DFT results

At the r²SCAN level, PtLi5 in C2/m shows an average Li-site bond length (12 nearest neighbors) of 2.887 Å.
At the PBEsol level, Li8Cu in C2/m shows an average Li-site bond length (12 nearest neighbors) of 2.956 Å.